| Crystal | Symmetry | System | Method | Result |
|---|---|---|---|---|
| monoclinic LuHfGe4 | Pm, no. 6 | - | rev-vdW-DF2 | DOS near EF (about ±0.2 eV) 0.284 states/eV per atom |
| tetragonal LaCoGa5 | P4/mmm, no. 123 | - | r2SCAN | DOS near EF (about ±0.2 eV) 0.309 states/eV per atom; VRH shear modulus G 55.05 GPa; Hill-averaged Young's modulus 135.8 GPa; stiffness matrix element C11 168.0 GPa; stiffness matrix element C12 39.95 GPa; stiffness matrix element C13 45.53 GPa |
| Hf3BN2 | Immm | - | optB88-vdW | DOS near EF (about ±0.2 eV) 0.215 states/eV per atom |
| tetragonal LaScPt2Zn | I-4m2, no. 119 | +1.5% equibiaxial strain in (001) | r²SCAN+SOC | DOS near EF (about ±0.2 eV) 0.665 states/eV per atom; E_strain 3.699 meV per atom; mean in-plane stress (negative in compression) 1.807 GPa |
| tetragonal YMoPb | P4/nmm, no. 129 | constrained to the YMoGe lattice | HSE06 | DOS near EF (about ±0.2 eV) 0.620 states/eV per atom |
| tetragonal LiBaInBi2 | I-4m2, no. 119 | - | r²SCAN+D3(BJ) | DOS near EF (about ±0.2 eV) 0.036 states/eV per atom |
| cubic Rh2CuGa | Fm-3m, no. 225 | - | vdW-DF-cx | DOS near EF (about ±0.2 eV) 1.013 states/eV per atom; average Fermi velocity 3.458 10⁵ m/s |
| ScHf2Pt3 | P4/mmm | - | HSE06 | DOS near EF (about ±0.2 eV) 0.468 states/eV per atom |
| cubic MnAl3 | Pm-3m, no. 221 | under an applied pressure of 12 GPa | GW (G0W0@PBEsol) | DOS near EF (about ±0.2 eV) 0.565 states/eV per atom; spin polarization near EF -36.65 % |
| monoclinic AuInTe4 | C2/m, no. 12 | +3% equibiaxial strain in (001) | PBEsol | DOS near EF (about ±0.2 eV) 0.575 states/eV per atom; E_strain 19.72 meV per atom; mean in-plane stress (negative in compression) 3.417 GPa |
| orthorhombic BaCaIrAgN | Imma, no. 74 | +1% equibiaxial strain in (001) | PBEsol | DOS near EF (about ±0.2 eV) 0.405 states/eV per atom; E_strain 2.726 meV per atom; mean in-plane stress (negative in compression) 1.994 GPa |
| cubic Au2Al | Fm-3m, no. 225 | - | rSCAN | DOS near EF (about ±0.2 eV) 0.319 states/eV per atom; average Fermi velocity 13.67 10⁵ m/s |